crystal, system, method, remark, result
m-ZrO2(010) with TiN(001) top and bottom electrodes, model's only Ti atom bonded to five N in the electrode in a stack, PBEsol on r2SCAN geometries, "atoms' shifts narrowly missed their lab check; one small model of the interface; the stack has a lower, rebuilt form; the stack's own moments are left out", "Ti 2p XPS chemical shift in the initial-state picture, measured from the mean line position inside the electrode -0.11 eV"
methyl-terminated OSG (SiCOH) with Me/Si ≈ 0.67 (Si27C18O45H54 cell), over 5 cells of 144 atoms, r2SCAN+rVV10, the glass is a bond-switching model, density 1.61 g/cm³
aqueous [Ta(O2)2(OH)(H2O)3], "distorted dodecahedral, singlet, ligand bound by 4 O; ligand, in any protonation state: peroxide", ωB97M-V/SMD//B3LYP-D4 with no outer waters, -, lowest Wiberg bond order from Ta to the ligand's O 0.66; highest Wiberg bond order from Ta to the ligand's O 0.73; Ta–hydroxido Wiberg BO 0.78; smallest Wiberg bond order among the Ta–OH2 bonds 0.30; largest Wiberg index between tantalum and any aqua ligand 0.34
clean (111) facet of Pt, "HfCl4 adsorbed on a full inhibitor layer of butanethiol (bound by BuSH → C4H9S* + ½ H2; 5.4 per nm²), less one molecule per cell,, 1.67 nm² cell", transition-state theory on optB88-vdW//r2SCAN+rVV10, not checked against measurements; with estimated vibrations, log10 of the rate coefficient for molecular desorption in s⁻¹ at 150 °C 11.3; log10 of the rate coefficient for molecular desorption in s⁻¹ at 250 °C 12.3; log10 of the rate coefficient for molecular desorption in s⁻¹ at 350 °C 13.0